Computed values

[r²SCAN+U] AgCoF3 (Imma): formation energy = -1.9 eV/atom